Q: What does r2SCAN give for BiMoO4Br (C2/m)?
A: The energy separation between the two highest valence bands is 0.18 eV.